According to MS1, VPd2Ag (space group P4/mmm) has a formation energy per atom of -0.22 eV/atom.